Simulation summary

TiO(SO4) in C2/c by the Bethe-Salpeter equation (on r2SCAN's bands, from G0W0's gap) → calculated excitation energy of the lowest bright exciton (using the G0W0 quasiparticle gap) 3.65 eV
V2O3(SeO4)2 in C2/c by the Bethe-Salpeter equation (on r2SCAN's bands, from G0W0's gap) → calculated excitation energy of the lowest bright exciton (using the G0W0 quasiparticle gap) 3.23 eV
cubic InY3O6 in Ia-3, No. 206, gap: G0W0 by the Bethe-Salpeter equation (on r2SCAN's bands, from G0W0's gap) → calculated excitation energy of the lowest bright exciton (using the G0W0 quasiparticle gap) 4.27 eV
K2GeTe4 in P21/c by the Bethe-Salpeter equation (on r2SCAN's bands, from G0W0's gap) → calculated excitation energy of the lowest bright exciton (using the G0W0 quasiparticle gap) 2.20 eV